Pca2₁ HfO2 with 6.25% Sc on cation sites, compensated by vacancies on 1.56% of O sites, +1% biaxial strain relative to the polar phase's (111) plane, lowest-energy orientation for this phase, one Hf30Sc2O63 SQS cell | r²SCAN (remark: not checked against measurements) | energy above the polar Pca2_1 film 0.0 meV per formula unit